{"formula": "BaAg2In2 (1 0 0) surface", "sg": "#129", "case": "4.8 Å film", "xc": "HSE06", "remark": "doubtful: the cells may differ in a second way, such as a distortion that only some of them made, so their differences needn't come from the stated change", "vacuum work function [eV]": 3.47}
{"formula": "Ca3V2O8", "sg": "C2/m", "case": "Fe substituting for Ca (site 1 of 2), 1 in 12", "xc": "PBEsol", "net spin magnetisation per cell [Bohr magnetons]": 4, "largest local spin magnetic moment μ_spin [Bohr magnetons]": 3.441}